r2SCAN+rVV10 run on alpha-OSn (space group P4/nmm, tetragonal), substitutional S on the O site (SO) finished: distance from the S atom to its nearest neighbour, Sn (charge 0) = 2.48 Å, displacement of the S atom from the lattice site (charge 0) = 0.44 Å